{"compound": "fivefold-coordinated site on the α-AlF3 (01-12) surface", "system": "top Al atom (originally bonded to 5 F) carrying 3 SCH3 (the surface has 3 F fewer), 1.92 nm² surface cell", "method": "r2SCAN+rVV10", "remark": "a state may be metastable", "Bader net atomic charge (NAC) of Al [e]": 2.46, "combined Bader charge of the ligands [e]": -2.17, "displacement of the Al atom away from the surface [Å]": 1.06, "shortest bond length between the Al atom and the surface [Å]": 1.82, "remaining surface coordination of the Al atom, ligands excluded": 2}
{"compound": "zinc-blende ZnS", "space_group": "F-43m", "system": "Al(Zn) center", "method": "DFT-r2SCAN", "aluminum Bader net charge at a total defect charge of +1 [e]": 2.37}